First-principles data

| Crystal | Space group | Theory | Work function [eV] |
|---|---|---|---|
| Co2GaTi (2 1 0) surface | Fm-3m | DFT (r2SCAN) | 4.1 |